First-principles data

1. γ′-Co3Nb (111) surface, film 12.4 angstroms in thickness: DFT-PBEsol mean NN distance 2.494 angstrom, slab thickness d between the centres of the outermost atoms 10.29 angstrom, shortest interatomic distance d_min 2.463 angstrom
2. FeNi, (110) thin film, roughly 9 Å in thickness, a {100} face of the cubic parent, outermost iron substituted with manganese: DFT-PBE mean NN distance 2.485 angstrom, vertical height h between the lowest and highest atoms 7.469 angstrom, first-neighbor distance from a substitutional site to the film's host atoms 2.535 angstrom
3. vacancy-ordered double perovskite rubidium hexabromostannate(IV), (111) face, film 12.3 angstroms in thickness: DFT-r2SCAN mean NN distance 2.856 angstrom, slab thickness d between the centres of the outermost atoms 9.231 angstrom, shortest interatomic distance d_min 2.612 angstrom
4. Al2GaInP4 (11-20) surface (space group #160), film 3.9 angstroms in thickness: DFT-PBEsol mean NN distance 2.319 angstrom, slab thickness d between the centres of the outermost atoms 2.709 angstrom, shortest interatomic distance d_min 2.280 angstrom
5. AlI2Pd4Ru (space group #139), 2D slab, 2-layer-thick film: PBE+D3(BJ) mean NN distance 2.709 angstrom, vertical height h between the lowest and highest atoms 18.07 angstrom, mean spacing of neighbouring layers 10.35 angstrom
6. AlGaP2 (11-20) surface (space group #156), film 7.7 angstroms in thickness: DFT-PBEsol mean NN distance 2.321 angstrom, slab thickness d between the centres of the outermost atoms 6.177 angstrom, shortest interatomic distance d_min 2.294 angstrom
7. scheelite-type silver(I) perrhenate: DFT-PBE (remark: doubtful) mean NN distance 1.879 angstrom, lattice parameter c 11.58 angstrom, Re–neighbour distance averaged over the 4 closest atoms 1.749 angstrom [experiment: c = 11.81 Å (scheelite type)]
8. C3Ta2Zr (001) surface (space group #139), film 6.8 angstroms in thickness: DFT-PBEsol mean NN distance 2.187 angstrom, slab thickness d between the centres of the outermost atoms 4.663 angstrom, shortest interatomic distance d_min 2.110 angstrom
9. IrRu3 (100) surface (space group #44), film 6.7 angstroms in thickness: DFT-PBEsol mean NN distance 2.572 angstrom, slab thickness d between the centres of the outermost atoms 5.162 angstrom, shortest interatomic distance d_min 2.567 angstrom
10. C2HfZr (110) surface (space group #123), film 4.6 angstroms in thickness: DFT-PBEsol mean NN distance 2.203 angstrom, slab thickness d between the centres of the outermost atoms 2.232 angstrom, shortest interatomic distance d_min 2.178 angstrom
11. titania-II (010) surface, film 5.4 angstroms in thickness: DFT (LDA) mean NN distance 1.822 angstrom, slab thickness d between the centres of the outermost atoms 4.265 angstrom, shortest interatomic distance d_min 1.796 angstrom
12. LiFeP (space group P4/nmm), (100) surface, 3.7 Å film: DFT-PBEsol (remark: doubtful) mean NN distance 2.275 angstrom, slab thickness d between the centres of the outermost atoms 1.953 angstrom, shortest interatomic distance d_min 2.136 angstrom